Sc2SnSbTe2 (P-4m2); r²SCAN, intrinsic part, bands filled at 300 K; intrinsic spin Hall conductivity calculated with r²SCAN: -17 ħ/e S/cm; r2SCAN spin Hall conductivity with spin polarization parallel to the spin current: 230 ħ/e S/cm
MgGa(CN2)2(OH) (P1); r²SCANh; theoretical bandgap: 4.37 eV
rhombohedral lanthanum gallate (R-3c); r²SCANh; heat of formation: -3.00 eV per atom
K7Pd6(Se2)3(BF4)Se6 (R3m), temperature: 300; Boltzmann equation in r²SCAN; average relative linewidth ⟨Γ/ω⟩ at 300 K from the r2SCAN phonon Boltzmann equation: 14.04 %
Sc8O7N (Pmmm), (104) surface; r2SCAN; E_vac − E_F: 2.26 eV
SrPb2Sn2 (Cmcm); r2SCAN; shear modulus: 16 GPa; elastic modulus: 43 GPa
ZrTiRu2Rh2Al2 (R-3m); HSE06; V/N: 14.4 Å3/atom
KZr2SbSe6 (P-31m); r2SCAN; heat of formation: -1.29 eV per atom
CrMnCo4GaSn (P4/mmm); r2SCAN; V/N: 12.3 Å3/atom
CoSb3 (Im-3), (100) surface, no spin; r2SCAN (remark: may be polar); surface energy: 0.92 J m-2
Se8S (C2), temperature: 600, bands: hse06, carriers: holes, doping: 19; strained cells' levels (r²SCAN, without spin-orbit coupling); deformation potential E_def of the valence band: 1.7 eV
CuAgAsP3 (P-1); r²SCAN+rVV10; theoretical lowest direct bandgap: 0.95 eV